First-principles data

r2SCAN+rVV10 gives the etch step (*N)SiF3 + SF4(g) → *N(SF3) + SiF4(g) (SF4 breaking the last Si-N back bond; once the site has reacted with 2 HF; the site also has a dative bond) on (0001)-oriented β-Si3N4 covered by NH2 and NH species at respective areal densities of 6.0 and 6.0 per nm² (supercell cross-section 1.50 nm²) (remark: this method missed its lab check on barriers; a higher saddle may lie on the way; other bonds change too; the reference surface relaxed to a lower form; the saddle covers only a later part of the step; the saddle covers only part of the step) a backward barrier from a reaction intermediate of 1.17 eV.
r2SCAN+rVV10 predicts that a near-interface O vacancy in the Al-doped HfO2/SiO2/Si(001) gate stack (0.8 Å into the amorphous SiO2 from interface 2, the first interface of SiO2 with HfO2, total charge 0, reaction: Si-Si + a free H atom → Si• + H-Si, or a bridge of H) (remark: one path at one site in one model; may include a change elsewhere in the stack; not checked against measurements) has a back-reaction barrier, E_b,rev of 0.91 eV.
rev-vdW-DF2//r2SCAN+rVV10 predicts that the reaction SiCl3* + H* → SiCl2* + HCl(g) (elimination from an adsorbed fragment; the group's Cl leaves with the other site's H) at two bonded surface atoms (Ge-SiCl3 and Ge-H) on otherwise H-saturated Ge(110) (periodic surface cell, 1.36 nm²) (remark: not checked against measurements; a state with two lone dangling bonds may have a lower, spin-polarized form; other bonds change too) has a reverse barrier from the adsorbed products of 0.39 eV.
r2SCAN predicts that a pristine Si-O bond near the interface of a monoclinic HfO2(001) layer on amorphous SiO2 (0.6 Å into the amorphous SiO2 from interface 1, total charge 0, reaction: Si-O + HF → Si-F + H-O) (remark: one path at one site in one model; the bonds that change differ from those named; an end point may not be fully relaxed; the path dips below its end; not checked against measurements) has a back-reaction barrier, E_b,rev of 1.01 eV and a reaction energy of 0.62 eV.
HSE06 predicts that V_O defect in the interface region of Si4O5N2 on Si(001) (0.8 Å into the amorphous Si4O5N2 from interface 1, total charge 0, reaction: among the atoms of Si-Si + HF, a step that breaks F-H and forms Si-F and Si-H) (remark: one path at one site in one model; a more direct path may be much lower; an end point may not be fully relaxed; may include a change elsewhere in the stack; more than one step, with one saddle converged; the products have a lower arrangement; not checked against measurements) has a back-reaction barrier, E_b,rev of 3.14 eV.
HISS gives a Ga dangling bond back-bonded to three N atoms near the interface of SiO2 on the polar faces of Al0.25Ga0.75N (0.6 Å into the Al0.25Ga0.75N from interface 1, the metal face, (0001), of Al0.25Ga0.75N against SiO2, total charge 0, reaction: Ga• + H2O → Ga-OH + H) (remark: one path at one site in one model; the released atom ends up bonded, not free; the end is hardly a minimum; the products have a lower arrangement; not checked against measurements) a back-reaction barrier, E_b,rev of 0.01 eV and a reaction energy of 1.99 eV.
rev-vdW-DF2//r2SCAN+rVV10 predicts that the etch step (*Si)SiBr3 + Br(g) → *Si• + SiBr4(g) (Br• breaking the last Si-Si back bond; once the site has reacted with 2 HBr) on Si(111) capped by a monolayer of H, one on each topmost Si (1.15 nm^2 surface supercell) (remark: r2SCAN+rVV10 missed its lab check on barriers; its electronic state is in doubt; semilocal DFT tends to lower or remove radicals' barriers; the path was followed in a higher electronic state) has a reverse barrier from the adsorbed products of 2.41 eV.
RPBE//r2SCAN+rVV10 predicts that the reaction In-O-H* + InMe3 → In-O-InMe2* + CH4 (next cycle's ligand exchange; following O-H* + InMe3 → O-InMe2* + CH4 and then O-InMe2* + H2O → O-InMe(OH)* + CH4 and then O-InMe(OH)* + H2O → O-In(OH)2* + CH4; the grafted In is bonded to one O and one OH of the surface) on α-cristobalite SiO2(101) surface with 4.9 single silanol groups/nm² (slab area 1.63 nm² per cell) (remark: r2SCAN+rVV10 missed its lab check on barriers; other bonds change too; the reference surface relaxed to a lower form; the starting fragment isn't quite the equation's) has a reverse barrier from the adsorbed products of 2.05 eV.
rev-vdW-DF2//r2SCAN+rVV10 gives the etch step *Ga + *SbH2 + HBr(g) → *Ga-Br + SbH3(g) (HBr turning SbH2 into SbH3; once the site has reacted with 2 HBr) on clean GaSb(110) surface (supercell cross-section 1.58 nm²) (remark: not checked against measurements; a higher saddle may lie on the way; the barrier may be largely the molecule's release from another site; the saddle covers only a later part of the step; the saddle covers only part of the step) a reverse barrier from the adsorbed products of 0.26 eV.
RPBE//r2SCAN+rVV10 gives the etch step *Mg + *OH + HCl(g) + H2O(g) → *Mg-Cl + H2O(g) + H2O(g) (HCl turning OH into H2O, with H2O as the proton's relay) on hydroxylated MgO(111), with 13.1 bridging OH per nm² (0.91 nm² cell) (remark: not checked against measurements; a higher saddle may lie on the way; a lower path may exist; the saddle covers only a later part of the step; the saddle covers only part of the step; the saddle may be that of another motion) a backward barrier from a reaction intermediate of -0.08 eV.
HISS predicts that a Si dangling bond (backed by three Si) near the interface of HfO2 on Si(001) (0.7 Å into the Si from interface 2, the lower (001) face of Si against HfO2, total charge 0, reaction: Si• + H2S → Si-SH + H) (remark: one path at one site in one model; a route with other bond changes is lower; the released atom ends up bonded, not free; not checked against measurements) has a back-reaction barrier, E_b,rev of 0.90 eV.
HISS gives a Si dangling bond back-bonded to three O atoms near the interface of SiO2 on Si0.5Ge0.5(001) strained to Si (3.6 Å into the amorphous SiO2 from interface 2, total charge 0, reaction: Si-H + H2O → Si-OH + H2) (remark: one path at one site in one model; an end point may not be fully relaxed; the products have a lower arrangement; not checked against measurements) a back-reaction barrier, E_b,rev of 2.11 eV and a reaction energy of -0.42 eV.
RPBE//r2SCAN+rVV10 gives the ligand transfer F* + Ga(NMe2)3 → NMe2* + GaF(NMe2)2, which hands NMe2 to a top In atom (originally bonded to 3 O and 3 F) on fluorinated bixbyite In2O3(111) with 3.4 F/nm² (1.78 nm^2 surface supercell) (remark: r2SCAN+rVV10 missed its lab check on barriers; a higher saddle may lie on the way; its electronic state is in doubt) a reverse barrier from the adsorbed products of 0.65 eV.
r2SCAN+rVV10 gives the etch step CH3Cl(g) → CH3 (on 3 Ta) + Cl (on 3 Ta) (CH3Cl breaking its C-Cl bond) on bare θ-TaN(0001), ending in Ta (0.89 nm² cell) (remark: not checked against measurements; the surface is metastable, as it has a lower form) a transition-state energy relative to the final state, E_TS − E_FS of 3.57 eV.
rev-vdW-DF2//r2SCAN+rVV10 predicts that the etch step *ZnF + *O + HF(g) + H2O(g) → *ZnF-F + *O-H + H2O(g), where F is shared with Zn and Zn (HF splitting its H-F bond over ZnF and O, with H2O as the proton's relay) on fluorinated wurtzite ZnO(0001) with 5.6 F per nm² in bridging sites (initial bonds (Å) of one O at the site: Zn 1.94, Zn 2.01, Zn 2.04, Zn 2.05, cell area (nm²): 1.08) (remark: not checked against measurements; a barrierless path may exist; a higher saddle may lie on the way; the barrier may be largely the molecule's release from another site; the polar slab has an unscreened field; the saddle covers only a later part of the step; the saddle covers only part of the step) has a reverse barrier from the adsorbed products of 0.62 eV.
RPBE//r2SCAN+rVV10 gives the reaction SiH2Cl2(g) + H* → SiH2Cl* + HCl(g) (exchange with a surface group; the molecule's Cl atom bonds to the surface group's H atom, and the rest of the molecule stays on the surface) at a surface N adatom on H-covered GaN(0001)-(2×2) surface with N adatoms (periodic surface cell, 1.05 nm²) (remark: not checked against measurements; a higher saddle may lie on the way; the saddle covers only a later part of the step; the saddle covers only part of the step; the saddle may be that of another motion) a reverse barrier from the adsorbed products of 0.01 eV.
r2SCAN+rVV10 gives O vacancy near the amorphous Al2O3/amorphous SiO2 interface (6.1 Å into the amorphous SiO2 from interface 1, total charge 0, reaction: among the atoms of Si-Si + a free H atom, a step that forms Si-H) (remark: one path at one site in one model; a more direct path may be much lower; may include a change elsewhere in the stack; not checked against measurements) a back-reaction barrier, E_b,rev of 3.42 eV.
r2SCAN+rVV10 gives a •C≡Si_3 centre near the polar-face 4H-SiC/SiO2 interface (0.8 Å into the 4H-SiC from interface 2, the C face, (000-1), of 4H-SiC against SiO2, total charge 0, reaction: C• + H2S → C-SH + H) (remark: one path at one site in one model; the bonds that change differ from those named; the end is hardly a minimum; not checked against measurements) a back-reaction barrier, E_b,rev of 0.00 eV and a reaction energy of 2.27 eV.
HSE06+D3(BJ) predicts that an O dangling bond (backed by one Hf) near the interface of amorphous HfO2 on monolayer WS2 (1.4 Å into the amorphous HfO2 from interface 1, total charge 0, reaction: O-H → bare O + H on a nearby anion) (remark: one path at one site in one model; the atom ends bonded to another, not bare; the end is hardly a minimum; not checked against measurements) has a back-reaction barrier, E_b,rev of 0.01 eV and a reaction energy of 0.76 eV.
RPBE predicts that a regular Al-O bond near the interface of Al2O3 on As-terminated In0.5Ga0.5As(001) (1.0 Å into the amorphous Al2O3 from interface 1, the upper As-terminated (001) face of In0.5Ga0.5As against Al2O3, total charge 0, reaction: Al-O + HCl → Al-Cl + H-O) (remark: one path at one site in one model; the bonds that change differ from those named; an end point may not be fully relaxed; more than one step, with one saddle converged; not checked against measurements) has a back-reaction barrier, E_b,rev of 1.80 eV.
r2SCAN+rVV10 predicts that the etch step *GaF + HF(g) → *GaF-F + H (on 1 O), where F is shared with In (HF splitting its H-F bond; once the site has reacted with 1 HF) on adsorbate-free amorphous InGaZnO4 (at a site with one Ga that starts bonded to O at 1.87, O at 1.89, O at 1.90, O at 1.94 and F at 2.20 Å, 1.16 nm² cell) (remark: not checked against measurements; a barrierless path may exist; a higher saddle may lie on the way; one patch of a glass that a learned potential made; the product is barely a minimum; the reference surface relaxed to a lower form; the saddle covers only a later part of the step; the saddle covers only part of the step) has a back-reaction barrier of 0.02 eV.
HISS gives an N vacancy near the interface of pseudomorphic Al0.25Ga0.75N on GaN(0001) (6.2 Å into the GaN from interface 2, the N face, (000-1), of GaN against Al0.25Ga0.75N, total charge +2, reaction: H in the N vacancy → the vacancy + H on a nearby anion) (remark: one path at one site in one model; the products have a lower arrangement; not checked against measurements) a back-reaction barrier, E_b,rev of 0.99 eV and a reaction energy of 1.68 eV.
r2SCAN+rVV10 gives the reaction H2O(g) → OH* + H* (dissociative adsorption) at two neighbouring top atoms (bare C and bare C) on (111) surface of diamond covered with hydrogen except at the reaction site (periodic surface cell, 0.88 nm²) (remark: this method missed its lab check on barriers; a spin crossing wasn't calculated) a reverse barrier height E_b,rev of 3.50 eV.
HISS gives near-interface V_O, SiO2 on the polar faces of GaN (6.1 Å into the amorphous SiO2 from interface 1, the Ga face, (0001), of GaN against SiO2, total charge 0, reaction: Si-Si + a free H atom → Si• + H-Si, or a bridge of H) (remark: one path at one site in one model; not checked against measurements) a back-reaction barrier, E_b,rev of 2.25 eV.